We ran DFT-HSE06 on the cadmium indium aluminum selenide CdInAlSe4 (I-4, tetragonal) (at the lattice parameters of MgInAlSe4) and found that its calculated lowest direct band-gap energy E_dir is 2.411 eV.
When the gallium aluminum phosphide Ga4AlP5 (I-4m2, tetragonal) (pressurized to 1.5 GPa) is calculated with TASK, the calculated lowest direct band-gap energy E_dir is 2.317 eV.